First-principles data

Formula, Functional, Energy change in the hop [eV]
"B hopping along Si⁰-Si²⁺-O at a Si(001)/SiO2 interface, model B (entry 34: Si-Si 2.34 Å, Si-O-Si 145°)", DFT-HSE06, 0.460
"Si migration along O-Si⁴⁺-O at the Si(001)/SiO2 interface (model A, around site 31, Si-O-Si angles 161° and 148°)", "HSE06 (VASP, on a learned potential's structure, mesh: 2)", -1.16
"Sb hopping along Si³⁺-O-Si⁴⁺ at a Si(110)/SiO2 interface, model C (across 5: Si-O-Si 132°)", "r2SCAN (VASP, relaxed, cutoff ev: 600, force limit: 0.01, mesh: 3, spin orbit: False)", 0.130